Compound	Symmetry	Case	Theory	Remark	Result
laitakarite (Bi<sub>4</sub>Se<sub>3</sub>)	-	uniaxially strained by -1.5% along [1-100]	LDA	-	calculated E<sub>g</sub> 0.00 eV
CuBO<sub>2</sub>	I-42d	-	r2SCAN	-	average volume per atom 8.0 Å³/atom
VFeF<sub>6</sub>	R-3	-1% equibiaxial strain in (0001)	MACE-MPA-0 (machine-learned potential)	-	strain energy per atom 0.490 meV per atom; mean in-plane stress (negative in compression) -0.617 GPa
Hf<sub>2</sub>AlSi<sub>2</sub>	Immm	-	MACE-MPA-0 (machine-learned potential)	without LO-TO splitting	highest phonon wavenumber at q = 0 (without LO–TO splitting) 387 cm^-1
Sc2AlIn	Fm-3m	on the lattice of Sc2ZnIn	r2SCAN	without LO-TO splitting	highest phonon wavenumber at q = 0 (without LO–TO splitting) 259 cm^-1
Hf<sub>2</sub>SnGeO<sub>8</sub>	Cmmm	-	r2SCAN	-	average electron effective mass 0.36 m0
ScPt<sub>2</sub>Cd	I-4m2	-	PBEsol	-	average volume per atom 16.6 Å³/atom
RbSiH<sub>2</sub>	C2	-	HSE06	-	ΔH<sub>f</sub> -0.13 eV per atom
FeRuIr<sub>6</sub>	Cmmm	-	PBEsol	not the ground state	mixing energy relative to RuIr<sub>3</sub> and FeIr<sub>3</sub> in the I4/mmm structure 4.925 meV per atom; ν<sub>H</sub> 0.232; v<sub>L</sub> (polycrystal) 5.606 km/s; isotropic aggregate V<sub>S</sub> 3.311 km/s; θ<sub>D</sub> from the mean sound velocity 457.3 K
ScInZr<sub>2</sub>O<sub>4</sub>	Cmmm	-	r2SCAN	-	density of electronic states g(E) within roughly 0.2 eV on either side of the Fermi level 0.377 states/eV per atom
ScHfZnCd	P4mm	-	MS0	-	ΔH<sub>f</sub> -0.26 eV per atom
Mn<sub>3</sub>FeAl<sub>4</sub>	P4/mmm	-1.5% equibiaxial strain in (110)	HSE03	doubtful: it relaxed to a cell whose proportions differ from the given one's by over 8%	magnetic moment 1.62 μB per atom